## amorphous InGaZnO4 (a-InGaZnO4), O atom (neighbours Ga at 1.97 Å (which has 5 O), Zn at 2.11 Å (5 O), In at 2.16 Å (5 O), In at 2.33 Å (4 O); 3.54 Å from the defect) at an O vacancy (charge 0; the missing O was bonded to 2 In, 1 Ga and 1 Zn; nearest metals In at 1.9 Å, Zn at 2.0 Å, Ga at 2.0 Å, In at 2.1 Å and Zn at 3.3 Å)
LAK ΔSCF on r2SCAN geometries results
remark: not checked against measurements; a learned potential made the glass
O 1s BE shift vs. mean O BE of the defect-free film: 0.31 eV